First-principles data

Q: What does harmonic transition-state theory on optB88-vdW//rev-vdW-DF2 give for the reaction CH3CH2OH* → CH3CH2O* + H* on Ru(0001) precovered with 9.8 CO per nm² (1.02 nm² cell) (remark: the same calculation in rev-vdW-DF2 missed its lab check on clean surfaces' barriers; the barrier may be too high, as the path starts above the reactants' lowest state)?
A: The log10 of the forward rate constant in s⁻¹ (200 °C) is 3.3, the log10 of the forward rate constant in s⁻¹ (300 °C) is 5.1, the log10 of the forward rate constant in s⁻¹ (400 °C) is 6.3 and the log10 of the backward rate constant in s⁻¹ (300 °C, per site at unit coverages) is 1.4.

Task: estimate the harmonic transition-state theory on r2SCAN+rVV10//rev-vdW-DF2 result for the dissociation of adsorbed Ir(CH2CHCH2)3 into adsorbed Ir(CH2CHCH2)2(CH2CCH2) and H on CH2CHCH2-precovered Ir(111) (1.9 CH2CHCH2 per nm²) (slab area 1.61 × 10⁻¹⁴ cm² per cell) (remark: the same calculation in rev-vdW-DF2 missed its lab check on clean surfaces' barriers; may be too fast, as any rise to the separated fragments isn't counted).
Answer: log10 of the forward rate constant in s⁻¹ (200 °C) 9.8, log10 of the forward rate constant in s⁻¹ (300 °C) 10.3 and log10 of the forward rate constant in s⁻¹ (400 °C) 10.6

Q: What does harmonic transition-state theory on r2SCAN+rVV10//rev-vdW-DF2 give for the reaction CCCC(C)O* → CCCCC* + O* on Al/Cu-terminated θ-CuAl2(101) (remark: the same calculation in rev-vdW-DF2 missed its lab check on barriers; the surface itself rearranges)?
A: The log10 of the forward rate constant in s⁻¹ (200 °C) is 4.4, the log10 of the forward rate constant in s⁻¹ (300 °C) is 6.0, the log10 of the forward rate constant in s⁻¹ (400 °C) is 7.1 and the log10 of the backward rate constant in s⁻¹ (300 °C, per site at unit coverages) is -3.5.

Task: estimate the harmonic transition-state theory on r2SCAN+rVV10//rev-vdW-DF2 result for the reaction SiH3N(CH3)2* → N(CH3)2* + SiH3* on Ru/Si-terminated CsCl-type RuSi(110) precovered with 4.1 N(CH3)2 per nm² (slab area 0.97 × 10⁻¹⁴ cm² per cell) (remark: the same calculation in rev-vdW-DF2 missed its lab check on clean surfaces' barriers; the surface itself rearranges; the layer rearranges into a higher form than its reference, and a lower one may exist; a pose with a barely broken bond is lower; an adsorbed state may be short-lived; the saddle has no imaginary mode on a rigid slab; may be too fast, as any rise to the separated fragments isn't counted; further bonds break past the saddle).
Answer: log10 of the forward rate constant in s⁻¹ (200 °C) -7.2, log10 of the forward rate constant in s⁻¹ (300 °C) -4.0 and log10 of the forward rate constant in s⁻¹ (400 °C) -1.7

Q: What does harmonic transition-state theory on rev-vdW-DF2 give for Mo(NH3)(PF3)5* dissociation to Mo(NH2)(PF3)5* and H* on the Mo/N termination of β-Mo2N(001) (remark: this method missed its lab check on barriers)?
A: The log10 of the forward rate constant in s⁻¹ (200 °C) is 7.6, the log10 of the forward rate constant in s⁻¹ (300 °C) is 8.5, the log10 of the forward rate constant in s⁻¹ (400 °C) is 9.1 and the log10 of the backward rate constant in s⁻¹ (300 °C, per site at unit coverages) is -0.5.

Task: estimate the harmonic transition-state theory on RPBE//rev-vdW-DF2 result for the RhO(CH2CHCHCH2)* fragmentation step giving RhO* + CH2CHCHCH2* on an Rh(100) slab.
Answer: log10 of the forward rate constant in s⁻¹ (200 °C) 7.5, log10 of the forward rate constant in s⁻¹ (300 °C) 8.4, log10 of the forward rate constant in s⁻¹ (400 °C) 9.1 and log10 of the backward rate constant in s⁻¹ (300 °C, per site at unit coverages) 7.8

Q: What does harmonic transition-state theory on r2SCAN+rVV10//rev-vdW-DF2 give for the surface reaction H2O* + Cl* ⟶ HCl* + OH* on the Al/Ru-terminated RuAl(110) slab (remark: the same calculation in rev-vdW-DF2 missed its lab check on barriers; the slab's lower magnetic state isn't used)?
A: The log10 of the forward rate constant in s⁻¹ (200 °C, per site at unit coverages) is 3.4, the log10 of the forward rate constant in s⁻¹ (300 °C, per site at unit coverages) is 5.0, the log10 of the forward rate constant in s⁻¹ (400 °C, per site at unit coverages) is 6.1 and the log10 of the backward rate constant in s⁻¹ (300 °C, per site at unit coverages) is 11.5.

Task: estimate the harmonic transition-state theory on r2SCAN+rVV10//rev-vdW-DF2 result for the reaction Al(CH2CHCH2)(N(CH3)2)* → Al(N(CH3)2)* + CH2CHCH2* on Al-terminated NiAl(100) (remark: the same calculation in rev-vdW-DF2 missed its lab check on barriers).
Answer: log10 of the forward rate constant in s⁻¹ (200 °C) 3.4, log10 of the forward rate constant in s⁻¹ (300 °C) 5.1, log10 of the forward rate constant in s⁻¹ (400 °C) 6.2 and log10 of the backward rate constant in s⁻¹ (300 °C, per site at unit coverages) 1.3

Task: estimate the harmonic transition-state theory on optB88-vdW//rev-vdW-DF2 result for the reaction MoH2Cp2* → MoHCp2* + H* on Mo(321) precovered with 1.8 (Cp) per nm² (1.67 nm² cell) (remark: the same calculation in rev-vdW-DF2 missed its lab check on clean surfaces' barriers; an adsorbate's ring lies on the surface, and has nearly left its metal; an adsorbed state may be short-lived; it may split as it lands; may be too fast, as any rise to the separated fragments isn't counted).
Answer: log10 of the forward rate constant in s⁻¹ (200 °C) 13.0, log10 of the forward rate constant in s⁻¹ (300 °C) 13.1 and log10 of the forward rate constant in s⁻¹ (400 °C) 13.1

Q: What does harmonic transition-state theory on rev-vdW-DF2 give for Si3H8(ads) → SiH3SiH2(ads) + SiH3(ads) on Mo3Si(110) (Si termination, F precoverage 14.8 nm⁻²) (slab area 1.35 × 10⁻¹⁴ cm² per cell) (remark: this method missed its lab check on clean surfaces' barriers; the surface itself rearranges; the layer rearranges into a lower form than its reference; it may split as it lands; the layer has a lower arrangement that the search missed; counts from the reactant's rearranged layer; the top may be too high, as its layer is in a higher form than the reactant's; may include a further rebuilding of the surface; the barrier may be too low, as DFT didn't follow the whole path; an earlier saddle may be higher)?
A: The log10 of the forward rate constant in s⁻¹ (200 °C) is -22.0, the log10 of the forward rate constant in s⁻¹ (300 °C) is -16.3 and the log10 of the forward rate constant in s⁻¹ (400 °C) is -12.4.

Q: What does harmonic transition-state theory on RPBE//rev-vdW-DF2 give for HN(CH3)2* dissociation to N(CH3)2* + H* at the (111) surface of platinum?
A: The log10 of the forward rate constant in s⁻¹ (200 °C) is 2.0, the log10 of the forward rate constant in s⁻¹ (300 °C) is 4.0, the log10 of the forward rate constant in s⁻¹ (400 °C) is 5.5, the log10 of the backward rate constant in s⁻¹ (300 °C, per site at unit coverages) is 10.4 and the log10 of the reaction probability per collision from the gas (300 °C) is -9.7.

Task: estimate the harmonic transition-state theory on rev-vdW-DF2 result for the dissociation of adsorbed Co(CH2CHCH2)(CO)3 into adsorbed Co(CH2CHCH)(CO)3 and H on CH2CHCH2-precovered Co/Si-terminated CoSi(100) (2.6 CH2CHCH2/nm²) (slab area 1.56 × 10⁻¹⁴ cm² per cell) (remark: this method missed its lab check on clean surfaces' barriers; may be too fast, as any rise to the separated fragments isn't counted).
Answer: log10 of the forward rate constant in s⁻¹ (200 °C) 8.2, log10 of the forward rate constant in s⁻¹ (300 °C) 9.3 and log10 of the forward rate constant in s⁻¹ (400 °C) 10.1

Task: estimate the harmonic transition-state theory on rev-vdW-DF2 result for the reaction SiH4* + I* → SiH3* + HI* on Mo/Si-terminated tetragonal MoSi2(110) (remark: this method missed its lab check on barriers).
Answer: log10 of the forward rate constant in s⁻¹ (200 °C, per site at unit coverages) -4.2, log10 of the forward rate constant in s⁻¹ (300 °C, per site at unit coverages) -1.2, log10 of the forward rate constant in s⁻¹ (400 °C, per site at unit coverages) 0.8 and log10 of the backward rate constant in s⁻¹ (300 °C, per site at unit coverages) 9.1

Task: estimate the harmonic transition-state theory on r2SCAN+rVV10//rev-vdW-DF2 result for CH2C* → CH2* + C* on Al-terminated Ni2Al3(10-11) (remark: the same calculation in rev-vdW-DF2 missed its lab check on barriers).
Answer: log10 of the forward rate constant in s⁻¹ (200 °C) -5.5, log10 of the forward rate constant in s⁻¹ (300 °C) -2.2, log10 of the forward rate constant in s⁻¹ (400 °C) 0.2 and log10 of the backward rate constant in s⁻¹ (300 °C, per site at unit coverages) -6.6

Task: estimate the harmonic transition-state theory on rev-vdW-DF2 result for the TiI4* → TiI3* + I* step on Si-terminated C54-TiSi2(111) at an I precoverage of 5.9 nm⁻² (slab area 1.36 × 10⁻¹⁴ cm² per cell) (remark: this method missed its lab check on clean surfaces' barriers; the layer has a lower arrangement that the search missed; the surface itself rearranges; only an estimate, as no saddle converged; may be too fast, as any rise to the separated fragments isn't counted).
Answer: log10 of the forward rate constant in s⁻¹ (200 °C) -14.0, log10 of the forward rate constant in s⁻¹ (300 °C) -9.5, log10 of the forward rate constant in s⁻¹ (400 °C) -6.4 and log10 of the reaction probability per collision from the gas (300 °C, if the layer doesn't block it) -21.9

Task: estimate the harmonic transition-state theory on optB88-vdW//rev-vdW-DF2 result for SiI2CH3* → SiICH3* + I* on the Sc/Si-terminated ScSi(010) surface (lattice constants c < a < b) (remark: the same calculation in rev-vdW-DF2 missed its lab check on barriers; further bonds break past the saddle).
Answer: log10 of the forward rate constant in s⁻¹ (200 °C) 5.7, log10 of the forward rate constant in s⁻¹ (300 °C) 7.1 and log10 of the forward rate constant in s⁻¹ (400 °C) 8.0

Task: estimate the harmonic transition-state theory on RPBE//rev-vdW-DF2 result for the reaction SiH3CH3* → CH3* + SiH3* on Si-terminated PtSi(011) (axes b < a < c) precovered with 6.3 Cl per nm² (slab area 1.58 × 10⁻¹⁴ cm² per cell) (remark: the surface itself rearranges; only an estimate, as no saddle converged; the reactant is unbound in this method, so this means little).
Answer: log10 of the forward rate constant in s⁻¹ (200 °C) -21.1, log10 of the forward rate constant in s⁻¹ (300 °C) -15.7 and log10 of the forward rate constant in s⁻¹ (400 °C) -11.9

Task: estimate the harmonic transition-state theory on rev-vdW-DF2 result for the reaction Al(N(CH3)2)(acac)* → Al(N(CH3)2)* + acac* on Al/Cu-terminated η2-CuAl(001) (axes b < c < a) (acac: acetylacetonate) (remark: this method missed its lab check on barriers).
Answer: log10 of the forward rate constant in s⁻¹ (200 °C) -2.6, log10 of the forward rate constant in s⁻¹ (300 °C) 0.5, log10 of the forward rate constant in s⁻¹ (400 °C) 2.6 and log10 of the backward rate constant in s⁻¹ (300 °C, per site at unit coverages) 5.0

Q: What does harmonic transition-state theory on optB88-vdW//rev-vdW-DF2 give for the reaction Al(CH3CH(CH2)CH3)2* + ZrCp2Cl2* → Al(CH3CH(CH2)CH3)2Cl* + ZrCp2Cl* on Al-terminated D023-ZrAl3(110) (remark: the same calculation in rev-vdW-DF2 missed its lab check on barriers)?
A: The log10 of the forward rate constant in s⁻¹ (200 °C, per site at unit coverages) is 5.1, the log10 of the forward rate constant in s⁻¹ (300 °C, per site at unit coverages) is 6.1, the log10 of the forward rate constant in s⁻¹ (400 °C, per site at unit coverages) is 6.8 and the log10 of the backward rate constant in s⁻¹ (300 °C, per site at unit coverages) is 3.1.

Q: What does harmonic transition-state theory on rev-vdW-DF2 give for SiI3OCH(CH3)2(ads) → CH3CH(CH3)O(ads) + SiI3(ads) on mixed-terminated (Si/Ti) Ti5Si3(0001) (remark: this method missed its lab check on barriers; the program warned about an electronic state; an adsorbate has partly split; it probably has a faster way to split; further bonds break past the saddle)?
A: The log10 of the forward rate constant in s⁻¹ (200 °C) is 7.7, the log10 of the forward rate constant in s⁻¹ (300 °C) is 8.6 and the log10 of the forward rate constant in s⁻¹ (400 °C) is 9.3.

Task: estimate the harmonic transition-state theory on rev-vdW-DF2 result for the reaction Co(tmeda)Cl2* → Co(CH3N(CH3)CH2CHN(CH3)CH3)Cl2* + H* on Si-terminated CoSi2(111) precovered with 5.4 CH3 per nm² (1.49 nm² cell, tmeda: tetramethylethylenediamine) (remark: this method missed its lab check on clean surfaces' barriers; the surface itself rearranges; only an estimate, as no saddle converged; may be too fast, as any rise to the separated fragments isn't counted).
Answer: log10 of the forward rate constant in s⁻¹ (200 °C) 2.4, log10 of the forward rate constant in s⁻¹ (300 °C) 4.1 and log10 of the forward rate constant in s⁻¹ (400 °C) 5.3